DFT results

1. Ta3Se4 in P6_3/m: SCAN+rVV10 computed bandgap energy 0.00 eV